Al(Me-amd)I2 adsorbed on Al/Cu-terminated θ-CuAl2(101), Me-amd: N,N'-dimethylacetamidinate / r²SCAN+rVV10//rev-vdW-DF2 (remark: the same calculation in rev-vdW-DF2 missed its lab check on binding energies) / harmonic Gibbs free energy of adsorption at 10 Pa and 200 °C -0.36 eV / harmonic Gibbs free energy of adsorption at 10 Pa and 300 °C -0.04 eV / harmonic Gibbs free energy of adsorption at 10 Pa and 400 °C 0.28 eV
Al(Me-amd)Cl2 adsorbed on Al-terminated RuAl(100), Me-amd: N,N'-dimethylacetamidinate / r²SCAN+rVV10//rev-vdW-DF2 (remark: the same calculation in rev-vdW-DF2 missed its lab check on binding energies) / harmonic Gibbs free energy of adsorption at 10 Pa and 400 °C -0.22 eV
CH2CHCHCH2/MoSi2(10-11) (hexagonal phase, Si termination) / rev-vdW-DF2 (remark: this method missed its lab check on binding energies) / harmonic Gibbs free energy of adsorption at 10 Pa and 200 °C -0.15 eV / harmonic Gibbs free energy of adsorption at 10 Pa and 300 °C 0.13 eV / harmonic Gibbs free energy of adsorption at 10 Pa and 400 °C 0.41 eV
Al(CH3)Cl2 surface species on a NiAl(100) slab with aluminum termination / RPBE//rev-vdW-DF2 (remark: the same calculation in rev-vdW-DF2 missed its lab check on binding energies) / harmonic Gibbs free energy of adsorption at 10 Pa and 200 °C -0.39 eV / harmonic Gibbs free energy of adsorption at 10 Pa and 300 °C -0.13 eV / harmonic Gibbs free energy of adsorption at 10 Pa and 400 °C 0.13 eV